Simulation summary

According to DFT (r2SCAN), a substitutional Sb impurity at the B site (Sb(B)) in c-boron arsenide (net magnetization 1 μB (q = +1), 0 μB (q = 0)) (remark: such values missed their lab check) has an emission linewidth at 0 K for electron capture by the +1 charge state of 0.03 eV and a PL FWHM (0 K, hole capture, initial charge 0) of 0.12 eV.
At the DD-r2SCAN level, a Si-vacancy complex (Si(C)–V(C)) in diamond (carbon) (net magnetization 1 μB (q = -1), 0 μB (q = -2)) (remark: such values missed their lab check) shows an emission linewidth at 0 K for electron capture by the -1 charge state of 0.22 eV and a PL FWHM (0 K, hole capture, initial charge -2) of 0.21 eV.
At the HISS level, As on Zr's site in monoclinic ZrO2 (P21/c) (net spin 1 μB at charge 0 and 0 μB at charge -1) (remark: one charge is never the lowest (negative U); the host also self-traps holes; such values missed their lab check) shows a PL FWHM (0 K, hole capture, initial charge -1) of 0.48 eV.
At the DFT (r2SCAN) level, a substitutional Hg impurity at the Ti site (Hg(Ti)) in tetragonal STO (spin state with total moment 0 μB for defect charge 0 and 1 μB for defect charge -1, metastable form of the defect at charge 0) (remark: one charge is never the lowest (negative U); depends on the cell's size; may include a distortion of the host itself; such values missed their lab check) shows an emission linewidth at 0 K for electron capture by the 0 charge state of 0.57 eV.
According to HISS, O on N's site next to interstitial H in wurtzite GaN (P63mc) (net spin 1 μB at charge +1 and 0 μB at charge 0, in a metastable form at charge 0) (remark: one charge is never the lowest (negative U); the pair isn't bound at some charges; such values missed their lab check) has a PL FWHM (0 K, hole capture, initial charge 0) of 0.48 eV.
At the DFT (r2SCAN) level, a Ge–vacancy defect pair (Ge(Al)–V(O)) in α-aluminum oxide (R-3c, No. 167) (net magnetization 1 μB (q = -2), 0 μB (q = -3)) (remark: the same atoms are lower as another defect; a lower electronic state was found; such values missed their lab check) shows a PL FWHM (0 K, hole capture, initial charge -3) of 0.63 eV.
At the DD-r2SCAN level, a substitutional Ru impurity at the Si site (Ru(Si)) in 4H-silicon carbide (Si(h) site, total magnetization 0 μ_B (q = 0) and 1 μ_B (q = -1)) (remark: such values missed their lab check) shows a PL FWHM (0 K, hole capture, initial charge -1) of 0.38 eV.
At the HISS level, Be on Ga's site next to a vacancy of As in zinc-blende GaAs (F-43m) (net spin 0 μB at charge +2 and 1 μB at charge +1) (remark: one charge is never the lowest (negative U); such values missed their lab check) shows an emission linewidth at 0 K for electron capture by the +2 charge state of 0.13 eV and a PL FWHM (0 K, hole capture, initial charge +1) of 0.20 eV.
According to HISS, a substitutional Cr impurity at the La site (Cr(La)) in A-type lanthana (net magnetization 5 μB (q = -2), 4 μB (q = -3)) (remark: one charge is never the lowest (negative U); the spin is unsure; it has rearranged away from the named sites; the host also self-traps holes; such values missed their lab check) has a PL FWHM (0 K, hole capture, initial charge -3) of 0.39 eV.
At the HISS level, a C–vacancy defect pair (C(O)–V(O)) in monoclinic hafnia (P21/c, No. 14) (O sites: CN = 4 to Hf, d_avg = 2.20 Å, and CN = 3 to Hf, d_avg = 2.08 Å, M = 1 μB (q = +3), 0 μB (q = +2), metastable at q = +3) (remark: it has rearranged away from the named sites; one charge is never the lowest (negative U); such values missed their lab check) shows an emission linewidth at 0 K for electron capture by the +3 charge state of 0.49 eV.
At the HISS level, a C–Na defect pair (C(Si)–Na(i)) in diamond cubic silicon (Fd-3m, No. 227) (net magnetization 1 μB (q = 0), 0 μB (q = -1)) (remark: one charge is never the lowest (negative U); the pair isn't bound at some charges; such values missed their lab check) shows an emission linewidth at 0 K for electron capture by the 0 charge state of 0.11 eV and a PL FWHM (0 K, hole capture, initial charge -1) of 0.12 eV.
At the HISS level, a vacancy–H defect pair (V(O)–H(i)) in HfZrO4 (HZO) (Pc, No. 7) (on the O sublattice with 2 Hf and 1 Zr neighbours, average bond length 2.11 Å, total magnetization 1 μB for q = +2 and 0 μB for q = +1, in a metastable structure at q = +1) (remark: one charge is never the lowest (negative U); the pair isn't bound at some charges; the host also self-traps holes; such values missed their lab check) shows a PL FWHM (0 K, hole capture, initial charge +1) of 0.50 eV.
According to hybrid DFT (HSE06), the As–vacancy pair (E center) (As(Ge)–V(Ge)) in germanium-I (net magnetization 1 μB (q = 0), 0 μB (q = -1)) (remark: the spin is unsure; depends on the cell's size; such values missed their lab check) has an emission linewidth at 0 K for electron capture by the 0 charge state of 0.08 eV and a PL FWHM (0 K, hole capture, initial charge -1) of 0.05 eV.
At the HISS level, a vacancy of Zn next to interstitial H in wurtzite ZnO (P63mc) (net spin 2 μB at charge +1 and 1 μB at charge 0) (remark: such values missed their lab check) shows an emission linewidth at 0 K for electron capture by the +1 charge state of 0.47 eV.
At the DD-r2SCAN level, a Ge–Hf defect pair (Ge(Si)–Hf(Si)) in β-silicon nitride (P63/m, No. 176) (spin state with total moment 1 μB for defect charge -1 and 0 μB for defect charge -2, metastable form of the defect at charge -2) (remark: one charge is never the lowest (negative U); such values missed their lab check) shows a PL FWHM (0 K, hole capture, initial charge -2) of 0.77 eV.
At the DFT (r2SCAN) level, a vacancy of Zr in ZrSiO4 (I41/amd) (net spin 1 μB at charge -3 and 0 μB at charge -4) (remark: one charge is never the lowest (negative U); such values missed their lab check) shows an emission linewidth at 0 K for electron capture by the -3 charge state of 0.55 eV.
At the hybrid DFT (HSE06) level, a substitutional Ru impurity at the Ti site (Ru(Ti)) in rutile titanium dioxide (P42/mnm, No. 136) (spin state with total moment 3 μB for defect charge +1 and 2 μB for defect charge 0, metastable form of the defect at charge +1) (remark: depends on the cell's size; the host also self-traps holes; such values missed their lab check) shows a PL FWHM (0 K, hole capture, initial charge 0) of 0.48 eV.
According to DD-r2SCAN, a Mg–vacancy defect pair (Mg(Al)–V(Al)) in wurtzite aluminum nitride (net magnetization 2 μB (q = 0), 3 μB (q = -1)) (remark: the spin is unsure; may be a broken-symmetry spin state; such values missed their lab check) has a PL FWHM (0 K, hole capture, initial charge -1) of 0.55 eV.
According to hybrid DFT (HSE06), a substitutional Ag impurity at the Ga site (Ag(Ga)) in zinc-blende gallium phosphide (F-43m, No. 216) (net magnetization 2 μB (q = 0), 1 μB (q = -1)) (remark: the spin is unsure; such values missed their lab check) has an emission linewidth at 0 K for electron capture by the 0 charge state of 0.13 eV and a PL FWHM (0 K, hole capture, initial charge -1) of 0.12 eV.